crystal & symmetry & system & functional & remark & result \\
\hline
alpha-Al2O3 & R-3c & Hf on Al's site next to a vacancy of Al, charge -2, atom: O with 3 Al at 1.75 to 1.84 Å, 2.1 Å from the defect & HSE06 ΔSCF on r²SCAN geometries & such values missed their lab check & EB(O 1s) − EB(O 1s, perfect crystal) -1.69 eV \\
diamond cubic Si & Fd-3m, No. 227 & S_Si-N_i complex, charge-state-specific ground-state geometry & r2SCAN & - & (+/0) level relative to the valence band maximum 0.76 eV; pressure coefficient of the (+1/0) transition level relative to the valence band maximum -7 meV/GPa; shift per unit pressure of the (+1/0) trap depth measured from the conduction band edge, EC − ET -11 meV/GPa \\
rock-salt TiN & Fm-3m, No. 225 & Ni_Ti-Va_Ti complex, most stable configuration on the diffusion path & RPBE & not checked against measurements & relaxation volume -2.1 Å³ \\
gaseous SiH2(nBu) & - & name: butyldihydridosilicon & binary-encounter-Bethe (BEB) theory on G0W0 levels//ωB97X-D3(BJ) & not checked against measurements & total electron ionization cross section at 10 eV 0.308 Å²; total electron ionization cross section at 12 eV 0.729 Å²; total electron ionization cross section at 15 eV 2.58 Å²; total electron ionization cross section at 20 eV 6.45 Å²; total electron ionization cross section at 30 eV 11.8 Å²; total electron ionization cross section at 50 eV 15.8 Å² \\
adsorbate-free Ir(111) & - & surface Ir atom (bonded to 9 Ir, and to O of the adsorbate; 0.1 Å above the adsorbate-free surface's top heavy atom; one of 4 alike) beside the adsorbed product of the step O2 → O* + O* (O2 dissociates at its O-O bond), coverage 0.98 × 10¹⁴ cm⁻² & RPBE ΔSCF on r²SCAN+rVV10 geometries & the product may have lower forms & EB(Ir 4f7/2) (EF = 0, calibrated to one experimental line) 60.56 eV; Ir 4f7/2 binding energy shift relative to the substrate peak -0.25 eV \\
Ge–Se bond cleavage in GeH2(OH)-SeGeH3 (a cluster model of GeSe) by HBr in aqueous solution & - & explicit solvation by 3 extra waters, 1 molar etchant in preassociated form, direct channel, not via an adduct & r²SCAN-D4/SMD//B3LYP-D4 & this method missed its lab check; the change with temperature is unreliable; the vibrations don't confirm a saddle & log₁₀(k_TST/s⁻¹) per bond (80 °C, [preassociated etchant] = 1 M) 1.5 \\
gaseous PMe2(NEtMe) & - & name: (ethylmethylamino)dimethylphosphine & binary-encounter-Bethe (BEB) theory on G0W0 levels//ωB97X-D3(BJ) & this method missed its lab check & maximum total electron-impact ionization cross section 21.9 Å² \\
W substituting for Cu at the coincidence interface of Al-terminated θ-CuAl2(001) with N-terminated WC-type TaN(0001) & - & area per solute 1.08 nm², supercell with 3:15 surface cells, rotation angle 15°, in-plane strains in TaN of 0.1% and -3.7% & RPBE & not checked against measurements; an idealized interface, with no sites tried inside the TaN & min E_seg vs. substitutional solute in bulk CuAl2 (E_seg < 0: segregation favored) -0.91 eV \\
Al(C2H5)2Cl adsorbed on Al-terminated Ni2Al3(10-11) & - & - & optB88-vdW//rev-vdW-DF2 & the same calculation in rev-vdW-DF2 missed its lab check on binding energies & harmonic free energy of adsorption at 10 Pa and 200 °C -0.66 eV; harmonic free energy of adsorption at 10 Pa and 300 °C -0.39 eV; harmonic free energy of adsorption at 10 Pa and 400 °C -0.13 eV \\
zinc-blende GaP & F-43m, No. 216 & Pd_Ga, charge 0, spin 3/2, about Td symmetry, nucleus: P with 1 Pd at 2.36 Å and 3 Ga at 2.36 Å, 2.36 Å from the atom with the most spin, mean of 4 alike & DD-PBE0 on HSE06 geometries & the ground state is unsure & atomic spin population (Voronoi partitioning) 0.304 electrons \\
the aqueous equilibrium [Mn(H2O)6]²⁺ + C10H12N2O8⁴⁻ ⇌ [Mn(C10H12N2O8)(H2O)]²⁻ + 5 H2O & - & ligand, in any protonation state: ethylenediaminetetraacetate & ωB97M-V/C-PCM//B3LYP-D4 with no outer waters & the same calculation in ωB97M-V/SMD missed its lab check & log10 of the stability constant at 25 °C 52.9 \\
gas-phase conversion of SiHI2CH3 to SiHI3 via protonolysis by HI with release of CH4 & - & - & transition-state theory with Eckart tunneling on PW6B95-D3(BJ)//ωB97X-D3(BJ) & the same calculation in ωB97M-V missed its lab check on rates & decadic logarithm of the reaction rate constant in cm³ per molecule per second at 100 °C in the high-pressure limit -38.8; decadic logarithm of the reaction rate constant in cm³ per molecule per second at 200 °C in the high-pressure limit -33.5; decadic logarithm of the reaction rate constant in cm³ per molecule per second at 300 °C in the high-pressure limit -30.0; decadic logarithm of the reaction rate constant in cm³ per molecule per second at 400 °C in the high-pressure limit -27.5 \\
bare Mo(110) substrate & - & ordered monolayer of C6H6O (R-OH → RO* + ½ H2, R = phenyl), coverage 3.58 molecules nm⁻², 1 per surface cell & optB88-vdW on rev-vdW-DF2 geometries & not checked against measurements; a ring has leant over, and binds through its carbons & average reaction energy per adsorbate (uncoated surface and gas as reference, negative = favourable) -1.98 eV \\
wurtzite Al0.67Sc0.33N with As on 8.33% of the anion sites & - & stress-free, one quasi-random Al32Sc16N44As4 cell, uniform polarization reversal through the layered hexagonal structure & HSE06 on r²SCAN+rVV10 geometries & not checked against measurements & switching barrier Eb 209.8 meV per formula unit \\
monoclinic (P21/c) Hf0.5Zr0.5O2 with Ca on 3.12% of the cation sites and Ta on 6.25% of the cation sites & - & stress-free, one quasi-random Zr15Hf14Ta2CaO64 cell & r²SCAN+rVV10 & - & Ta effective coordination number 6.7; mean interatomic distance from Ta to its bonded neighbors 2.047 Å; Hf effective coordination number 6.7; mean interatomic distance from Hf to its bonded neighbors 2.127 Å; Zr effective coordination number 6.7; mean interatomic distance from Zr to its bonded neighbors 2.138 Å \\
hexagonal GaN & - & Cd_Ga-P_N complex, Q = 0, S = 1/2, point group ~Cs & DD-PBE0 on HSE06 geometries & - & spin population summed over all Cd atoms 0.09 electrons; spin population summed over all Ga atoms 0.03 electrons; spin population summed over all N atoms 0.40 electrons; spin population summed over all P atoms 0.48 electrons \\
AlRh & Pm-3m, No. 221 & solute Ta atoms, element-rich limits at μi = μi(pure element) or where a vacancy formation energy reaches zero, other compounds neglected & RPBE on r²SCAN geometries & the same calculation in r2SCAN missed its lab check; may not be converged with the cell's size; this route is in doubt & Rh-rich equilibrium activation enthalpy of diffusion via V_Al, with its most stable site as the zero of energy 2.93 eV; activation energy for Al-vacancy-mediated diffusion at equilibrium under Al-rich conditions, referenced to the most stable site 4.55 eV \\
bare tetragonal SrTiO3(001), TiO2-ended & - & ordered monolayer of the carboxylic acid C11H5F17O2 (R-COOH → RCOO* + H*, R = 1H,1H,2H,2H-perfluorodecyl, H* on a surface anion), coverage 1.65 molecules nm⁻², 1 per surface cell & rev-vdW-DF2 & not checked against measurements & average reaction energy per adsorbate (uncoated surface and gas as reference, negative = favourable) -2.96 eV; areal reaction energy ΔE/A (uncoated surface and gas as reference, ΔE < 0 favorable) -4.9 eV/nm² \\
B-Ta2O5 & C2/c, No. 15 & Pt_Ta & r2SCAN & - & Bader charge of the Pt atom in charge state -5 0.26 e \\
c-BN & - & Cu on B's site, charge -1, spin 1/2, about Cs symmetry, nucleus: N with 3 B at 1.49 to 1.51 Å and 1 Cu at 1.82 Å, 1.82 Å from the atom with the most spin & r²SCAN on HSE06 geometries & in a test radical the isotropic part was over 25% off the all-electron value & ¹⁴N isotropic hyperfine coupling constant 5.79 MHz; nitrogen-14 anisotropic hyperfine parameter (A∥ − a)/2 4.73 MHz \\
In-Ga-Zn oxide (amorphous, 5:1:3 metal atomic ratio) & - & Zn atom (bonded to 5 O at 1.97 to 2.27 Å), quenched sample no. 6, free of defects & r2SCAN & such values missed their lab check; a learned potential made the glass; the sign means little, as η is near 1 & ⁶⁷Zn quadrupolar coupling constant C_Q 18.2 MHz; EFG asymmetry parameter η 0.94 \\
reaction WF6* + H* → WF5* + HF* on Si-terminated tetragonal WSi2(112) precovered with 7.2 H per nm² & - & A = 1.24 nm² & r²SCAN+rVV10//rev-vdW-DF2 & the same calculation in rev-vdW-DF2 missed its lab check on clean surfaces' barriers; the layer rearranges into a higher form than its reference, and a lower one may exist; only an estimate, as no saddle converged & transition-state energy relative to the separately adsorbed reactants 2.82 eV \\
amorphous InGaZnO4 & - & O atom (neighbours Ga at 1.85 Å (which has 3 O), Zn at 1.87 Å (4 O), In at 2.05 Å (5 O); 3.52 Å from the defect) at an O vacancy holding one H (charge -1; as H on metal; the missing O was bonded to 1 In, 2 Ga and 1 Zn; nearest metals Zn at 1.9 Å, Ga at 1.9 Å, In at 2.5 Å, Ga at 2.9 Å and Ga at 3.1 Å) & HSE06 ΔSCF on r²SCAN geometries & not checked against measurements; a learned potential made the glass; it may ionize in a larger cell; metals trap two of the electrons, and in HSE06 such forms are almost never as stable as charge +1; includes a lasting rearrangement of the glass; without the cell's charged background, about 0.2 eV higher per unit of positive charge & O 1s BE shift vs. mean O BE of the defect-free film -0.56 eV \\
the third transition state in the aqueous cleavage of the Sc-O bond of Sc(OH)2(H2O)-OSi(OH)3 (a cluster model of a silicate of Sc) by HCl & - & 3 further explicit waters, etchant at 1 mol/L, its parts already together, a path on which the metal first binds the new group; at this point: Sc-O breaks & B3LYP-D4/C-PCM & - & scandium–oxygen separation along the bond to the leaving group 3.136 Å; absolute value of the imaginary frequency 66 cm-1 \\